Simulation summary

crystal	symmetry	case	functional	remark	result
YNbSe2Te2	P-6m2	-	rSCAN	-	density of states within about 0.2 eV of the Fermi energy 0.904 states/eV per atom
GeWO5	Pm	on the lattice of SnWO5	RPBE	doubtful	density of states within about 0.2 eV of the Fermi energy 0.053 states/eV per atom
VWO5	I4mm	at 9 GPa	rev-vdW-DF2+U	-	density of states within about 0.2 eV of the Fermi energy 0.308 states/eV per atom
TaWMo2As4	Pmm2	-	vdW-DF-cx	-	density of states within about 0.2 eV of the Fermi energy 0.522 states/eV per atom
Co4MgGe	P-6m2	-	PBE	-	density of states within about 0.2 eV of the Fermi energy 1.702 states/eV per atom; spin polarization around the Fermi energy -61.36 %; largest single-site spin moment (m_max) 1.411 μB
TaRuCo2	P4/mmm	-	SCAN	-	density of states within about 0.2 eV of the Fermi energy 0.869 states/eV per atom; mean carrier speed at the Fermi energy 3.408 10⁵ m/s
WTiO4	Cmmm	-	PBE	-	density of states within about 0.2 eV of the Fermi energy 0.629 states/eV per atom
Ta2PSbS2	Cm	+2.25% shear strain between [010] and [100]	PW91	-	density of states within about 0.2 eV of the Fermi energy 0.329 states/eV per atom
TaMoTe4	-	2D sheet	PBEsol	-	density of states within about 0.2 eV of the Fermi energy 0.341 states/eV per atom
ReSSe	R3m	-	PBE+D3(BJ)	-	density of states within about 0.2 eV of the Fermi energy 0.688 states/eV per atom; mean carrier speed at the Fermi energy 3.535 10⁵ m/s
InAlSe2Te	Cm	+0.75% uniaxial strain along [100]	LDA	-	density of states within about 0.2 eV of the Fermi energy 0.137 states/eV per atom
PbSe	P63/mmc	-	LDA	-	density of states within about 0.2 eV of the Fermi energy 0.073 states/eV per atom; energy relative to the Cmcm phase 16.42 meV per atom
ZrNb5	P2/m	+0.75% uniaxial strain along [010]	PBEsol	-	density of states within about 0.2 eV of the Fermi energy 1.507 states/eV per atom
Si2CGe	Pmm2	+6.75% shear strain between [100] and [001]	PBE	-	density of states within about 0.2 eV of the Fermi energy 0.153 states/eV per atom; mean carrier speed at the Fermi energy 4.852 10⁵ m/s; total energy per atom referenced to zero strain 21.45 meV per atom; τ 6.284 GPa
PdPtGe	Pm	+1.6% biaxial strain in the (010) plane	rSCAN	-	density of states within about 0.2 eV of the Fermi energy 0.227 states/eV per atom
Li3Ag	Fm-3m	+1.6% biaxial strain in the (001) plane	LDA	-	density of states within about 0.2 eV of the Fermi energy 0.375 states/eV per atom; mean carrier speed at the Fermi energy 7.434 10⁵ m/s
Ni6BSi2	P-62m	-	PBEsol	-	density of states within about 0.2 eV of the Fermi energy 0.455 states/eV per atom
Si3CGe2	P3m1	+1% biaxial strain in the (0001) plane	optB88-vdW	doubtful	density of states within about 0.2 eV of the Fermi energy 0.102 states/eV per atom
SnGe7	Cm	-1% biaxial strain in the (001) plane	GFN1-xTB (tight binding)	-	density of states within about 0.2 eV of the Fermi energy 0.033 states/eV per atom; total energy per atom referenced to zero strain 1.807 meV per atom; mean in-plane normal stress in the tension-positive convention -1.095 GPa
La2PN	P4/mmm	on the lattice of Y2PN	WC	-	density of states within about 0.2 eV of the Fermi energy 0.233 states/eV per atom; mean carrier speed at the Fermi energy 3.225 10⁵ m/s
Ba2TiFeO6	P4/mmm	on the lattice of Sr2TiFeO6	PBEsol	-	density of states within about 0.2 eV of the Fermi energy 0.176 states/eV per atom; spin polarization around the Fermi energy -52.79 %; largest single-site spin moment (m_max) 2.449 μB
GaSb	I-4m2	-	PBEsol	-	density of states within about 0.2 eV of the Fermi energy 0.390 states/eV per atom; mean carrier speed at the Fermi energy 12.10 10⁵ m/s
ZrSnSe2Te2	-	sheet, +2.4% uniaxial strain along a shortest lattice vector	PBEsol	doubtful	density of states within about 0.2 eV of the Fermi energy 0.320 states/eV per atom; total energy per atom referenced to zero strain 3.769 meV per atom
CV2	P-3m1	-	r2SCAN	-	density of states within about 0.2 eV of the Fermi energy 0.406 states/eV per atom; mean carrier speed at the Fermi energy 2.321 10⁵ m/s
TiOHCl	Pmm2	+1.6% biaxial strain in the (001) plane, other dimensions held	PBE	-	density of states within about 0.2 eV of the Fermi energy 0.365 states/eV per atom; mean carrier speed at the Fermi energy 2.397 10⁵ m/s; spin polarization around the Fermi energy 0.17 %; largest single-site spin moment (m_max) 0.840 μB
SnGePb3	Cm	-	PBEsol	-	density of states within about 0.2 eV of the Fermi energy 0.232 states/eV per atom
ZnTlGe	P63mc	-	PBEsol	-	density of states within about 0.2 eV of the Fermi energy 0.419 states/eV per atom
MgGeSi2N4	I-4	-	PBE	doubtful	density of states within about 0.2 eV of the Fermi energy 0.032 states/eV per atom
IrRu3	Pm-3m	-	PBE+D3(BJ)	-	density of states within about 0.2 eV of the Fermi energy 0.929 states/eV per atom; mean carrier speed at the Fermi energy 6.612 10⁵ m/s
AgGaSeTe	Cm	on the lattice of InGaSeTe	PBEsol+D3(BJ)	-	density of states within about 0.2 eV of the Fermi energy 0.584 states/eV per atom; mean carrier speed at the Fermi energy 4.375 10⁵ m/s
InAlSe3	P63/mmc	-	PBE+SOC	doubtful	density of states within about 0.2 eV of the Fermi energy 0.018 states/eV per atom
IrCuAl2	P3m1	on the lattice of NiCuAl2	LDA	-	density of states within about 0.2 eV of the Fermi energy 0.374 states/eV per atom; mean carrier speed at the Fermi energy 6.762 10⁵ m/s